DFT results

OFR2 predicts that LiY2AuO2Te2 in P-4m2 (+0.8% [100] uniaxial strain) (remark: doubtful: the cell isn't fully relaxed) has an atomic volume of 19 Å³/atom.

r2SCAN predicts that ScGaB2N4 in Cmmm has an atomic volume of 8 Å³/atom.